First-principles data

With scalar-relativistic CCSD(T), we obtain for the isolated neutral Li–N diatomic system (lowest electronic state found, relative to the separate atoms) (remark: not checked against measurements) an interaction energy (0.25 Å apart) of 368.6 eV, an interaction energy (0.3 Å apart) of 243.4 eV, an interaction energy (0.35 Å apart) of 165.5 eV, an interaction energy (0.4 Å apart) of 115.6 eV, an interaction energy (0.45 Å apart) of 82.87 eV and an interaction energy (0.5 Å apart) of 61.03 eV.
With scalar-relativistic r2SCAN, we obtain for the isolated neutral Ni–Kr diatomic system (lowest electronic state found, relative to the separate atoms) (remark: not checked against measurements) an interaction energy (1.2 Å apart) of 40.56 eV, an interaction energy (1.3 Å apart) of 25.55 eV, an interaction energy (1.4 Å apart) of 15.99 eV, an interaction energy (1.5 Å apart) of 9.908 eV, an interaction energy (1.6 Å apart) of 6.084 eV and an interaction energy (1.8 Å apart) of 2.337 eV.
With scalar-relativistic MP2, we obtain for the isolated neutral Mn–Ga diatomic system (lowest electronic state found, relative to the separate atoms) (remark: not checked against measurements) an interaction energy (2.2 Å apart) of 0.632 eV.
With scalar-relativistic MP2, we obtain for an isolated pair of neutral Ge and Bi atoms (lowest electronic state found, relative to the separate atoms) (remark: not checked against measurements; lacks spin-orbit coupling, which matters here) an interaction energy (1.1 Å apart) of 140.9 eV, an interaction energy (1.2 Å apart) of 89.43 eV, an interaction energy (1.3 Å apart) of 57.26 eV, an interaction energy (1.4 Å apart) of 36.64 eV, an interaction energy (1.5 Å apart) of 23.13 eV and an interaction energy (1.6 Å apart) of 14.15 eV.